Calculated properties

At the r2SCAN-D4//ωB97X-D3(BJ) level, gaseous NEt2 (name: diethylaminyl radical) (remark: this method's mean absolute error is over its lab check's limit) shows an EA_adiab of 0.60 eV.
According to ωB97M-V//ωB97X-D3(BJ), gaseous ScCl2(AsH3) (name: (arsine)dichloroscandium) (remark: not checked against measurements; a ground state's spin is unsure) has an EA_adiab of 0.73 eV.
At the CCSD(T)//ωB97X-D3(BJ) level, gaseous HBr (name: hydrogen bromide) (remark: not checked against measurements; the ion is at best metastable) shows an adiabatic electron affinity for forming the anion as weakly bound fragments of -0.24 eV and a VDE of the anionic complex of weakly interacting fragments of 2.16 eV.
According to ωB97M-V//ωB97X-D3(BJ), gaseous Al(SMe) (name: (methanethiolato)aluminium) (remark: not checked against measurements) has an EA_adiab of 0.20 eV.
According to B2GP-PLYP-D3(BJ)//ωB97X-D3(BJ), gaseous CoCl2 (name: cobalt dichloride) (remark: not checked against measurements; spin-contaminated) has an EA_adiab of 2.69 eV and a vertical detachment energy (VDE) of the anion of 2.89 eV.
According to ωB97M-V//ωB97X-D3(BJ), gaseous TeO (name: tellurium monoxide) has an EA_adiab of 1.74 eV.
According to ωB97M-V//ωB97X-D3(BJ), gaseous CH3NC(CH3)CHCCH3 (remark: not checked against measurements) has an EA_adiab of 1.28 eV.
According to PBE0-D3(BJ)//ωB97X-D3(BJ), gaseous Hf(OMe)3(SMe) (name: (methanethiolato)trimethoxohafnium) (remark: not checked against measurements; the ion is at best metastable; a dipole-bound anion wouldn't show in this basis) has an EA_adiab of -0.32 eV.
According to PBE0-D3(BJ)//ωB97X-D3(BJ), gaseous H2CN (name: methaniminyl radical) (remark: this method's mean absolute error is over its lab check's limit) has an EA_adiab of 0.41 eV.
At the ωB97M-V//ωB97X-D3(BJ) level, gaseous ZrF4(CO) (name: carbonyltetrafluorozirconium) (remark: not checked against measurements) shows an EA_adiab of 1.06 eV and a vertical detachment energy (VDE) of the anion of 2.38 eV.
According to r2SCAN-D4//ωB97X-D3(BJ), gaseous SeO2F2 (name: difluorodioxoselenium) (remark: this method's mean absolute error is over its lab check's limit) has an EA_adiab of 3.02 eV.
At the B2GP-PLYP-D3(BJ)//ωB97X-D3(BJ) level, gaseous HfCp2(OMe)2 (name: bis(cyclopentadienyl)dimethoxohafnium) (remark: not checked against measurements; more diffuse functions might bind the anion more; the ion is at best metastable) shows an EA_adiab of -0.46 eV and a vertical detachment energy (VDE) of the anion of 0.08 eV.